First-principles data

1. rutile (101) TiO₂/ZrO₂ SL, 1 and 1 cation planes in turn, stress-free, space group Pc, the ideal rutile cell's axes, single domain at 0 K and fixed strain: LDA (remark: the same calculation in r2SCAN+rVV10 missed its lab check; the cell is polar, so this may be a frozen ferroelectric's response; undoped rutile TiO2 comes out much too soft) Tr(ε_static)/3 59.5, out-of-plane static dielectric constant 65.3, εa(0) 55.0, b-axis static dielectric constant 64.0, static εr along c 59.4
2. zinc-blende AlP (F4̄3m), Wᵢ: HSE06 (remark: a lower state may be missing; spin-orbit coupling matters here, and is left out; less sure for a partly filled d or f shell; a charge may not be stable; this method missed its lab check) (3+/2+) thermodynamic transition level above the valence band edge 0.14 eV, (3+/2+) thermodynamic transition level below the conduction band edge 2.15 eV
3. aqueous half-reaction [RuF2(OH)2(H2O)2] + H⁺ + e⁻ ⇌ [RuF2(OH)(H2O)3]: LC-ωPBE-D3(BJ)/SMD//B3LYP-D4 with no outer waters (remark: the same calculation in ωB97M-V/SMD missed its lab check; the method's mean absolute error on like measurements is 0.44 V) standard half-cell reduction potential versus SHE 0.73 V
4. clean Si(100)-p(2×2) buckled-dimer surface after addition of 5.1 HF per nm², recoil ejection of H from the surface, topmost H, bonded to 1 surface Si atom, initial velocity along the outward normal, 1.18 nm² supercell, T = 0 K: r2SCAN molecular dynamics (remark: this method missed its lab check on differences between elements' cohesive energies; from the kinematics of one elastic head-on hit from behind, so not a sputtering threshold) minimum incident He ion energy to reach the recoil threshold 5.62 eV, minimum incident Ne ion energy to reach the recoil threshold 19.9 eV, minimum incident Ar ion energy to reach the recoil threshold 37.6 eV, minimum incident Kr ion energy to reach the recoil threshold 76.9 eV, minimum incident Xe ion energy to reach the recoil threshold 119 eV, min. e-beam energy for threshold recoil 1.66 keV
5. Mg–Xe pair (neutral atoms, isolated), lowest-energy electronic solution found, classical scattering integral over the repulsive part of the pair potential, energy as ECM: scalar-relativistic PBE0 (remark: not checked against measurements) diffusion cross section at 100 eV 4.23 Å², diffusion cross section at 300 eV 2.38 Å², diffusion cross section at 1000 eV 1.19 Å², diffusion cross section at 3000 eV 0.554 Å²
6. melt-quenched amorphous InGaZnO₄ (quench rate 3 K/ps), 13 O atoms (those within 4 Å of the defect) at an O vacancy holding one H (charge +1; as H on metal; the missing O was bonded to 1 In, 1 Ga and 2 Zn; nearest metals Zn at 1.7 Å, Zn at 1.8 Å, Ga at 2.1 Å, In at 3.0 Å and Zn at 3.2 Å): r²SCAN (remark: not checked against measurements; a learned potential made the glass; includes a lasting rearrangement of the glass; without the cell's charged background, about 0.2 eV higher per unit of positive charge) initial-state ⟨EB(defect) − EB(no defect)⟩ for the O 1s level of the same atoms 0.11 eV
7. amorphous In-Zn oxide (In:Zn = 1:3), O atom (of a hydroxyl; neighbours Zn at 2.08 Å (which has 4 O), Zn at 2.09 Å (4 O), In at 2.32 Å (5 O); H at 0.974 Å; 0.97 Å from the defect) at an O vacancy holding two H (charge +2; as one H on metal and a hydroxyl; the missing O was bonded to 3 In and 1 Zn; nearest metals Zn at 2.1 Å, In at 2.1 Å, In at 2.2 Å, In at 2.7 Å and Zn at 2.8 Å): r2SCAN ΔSCF (remark: a learned potential made the glass; without the cell's charged background, about 0.2 eV higher per unit of positive charge) O 1s binding energy relative to the average for oxygen in the defect-free film 1.56 eV
8. an isolated pair of neutral Sn and Pb atoms, lowest electronic state found, classical scattering by the repulsive part of the potential, by centre-of-mass energy: scalar-relativistic CCSD(T) (remark: not checked against measurements) diffusion cross section at 100 eV 5.87 Å², diffusion cross section at 300 eV 3.93 Å²